First-principles data

| formula | symmetry | case | method | surface energy [J/m2] |
|---|---|---|---|---|
| Ga$_3$Mo$_2$Zr$_3$B | P6$_3$/mcm | (0001) surface | PBEsol | 2.43 |